{"compound": "Ac2O3", "space_group": "P-3m1", "system": "-3% biaxial strain in the (0001) plane", "method": "OFR2", "orientationally averaged effective hole mass (harmonic average) [m₀]": 1.125, "strain energy per atom [meV per atom]": 23.75, "average in-plane normal stress (+ tensile, − compressive) [GPa]": -7.187}
{"compound": "Mg3ZnSTe3", "space_group": "No. 160", "method": "DFT (PBEsol)", "θD from the mean sound velocity [K]": 211.2}